Calculated properties

Sb2Se2Te (R3m), freestanding sheet, layer count 2; PBE+D3(BJ) (remark: doubtful); ionization energy 4.6 eV
HfSnS4 (Imma), (110) slab, 7.8 Å slab; PBE0@PBE; ionization energy 7.2 eV
InBP2 (R3m), (11-20) slab, 3.6 Å slab; r²SCAN+rVV10; ionization energy 5.5 eV
9R-ZnS (R3m), (11-20) slab, 7.7 Å slab; HSE; ionization energy 6.9 eV; vs experimental value: ZnS (phase not stated): ionisation energy = 7.5 eV (photothreshold)
Si (C2/m), (110) surface, 10.2 Å film, hydrogen-capped; r²SCAN; ionization energy 5.0 eV
Ga5AlN6 (P31m), (10-10) slab, 9.6 Å slab; r²SCAN; ionization energy 6.1 eV
rock-salt BaSe (Fm-3m), (001) slab, 13.1 Å slab; GGA-PBEsol; ionization energy 4.2 eV; vs experimental value: BaSe (cubic, Fm-3m): ionisation energy = 4.7 eV (298 K, photoelectric threshold)
Pb4S3Te (C2/m), (100) surface, 14.2 Å film; GGA-PBE; ionization energy 5.4 eV